First-principles data

When orthorhombic SrCaSe₂S₂ (Pnc2) is calculated with PBEsol (remark: doubtful), the one-third of the trace of the high-frequency dielectric tensor is 7.141 and the directionally averaged long-wavelength refractive index is 2.672.

We ran MS-PBEl on a neutral S-on-Sb antisite in trigonal La₃Sb₂S (P3̄m1) (vs. pure elements, 24 atoms/cell) (remark: doubtful: it includes the strain energy of another functional's geometry) and found that its energy of formation is -1.4 eV.